First-principles data

orthorhombic Pb6S17Sb6 (#18) | DFT-r2SCAN | energy separation between the two highest valence bands 0.00 eV
triclinic C8H15NO2 (#2) | r²SCAN+rVV10 | effective mass of holes at an angle of 6° to [1−10] 7.2 m0 | effective mass of holes at an angle of 18° to [110] 37 m0
triclinic RbS4Sb2 (#2) | r²SCAN with spin–orbit coupling | SOC-induced valence-band spin splitting 0.00 meV | spin-splitting coefficient αVB 0.00 eV Å | conduction-band spin splitting Δc 0.00 meV | linear spin-splitting coefficient of the conduction band 0.00 eV Å
C10H6Cl6CuN2 (C2/c) | r²SCAN+rVV10 shifted to the HSE06 gap | refractive index for 589 nm light polarised at an angle of 12° to the a-axis 1.72 | real part of the refractive index for E ∥ b at 589 nm 1.83 | n(589 nm) at 15° from c 1.89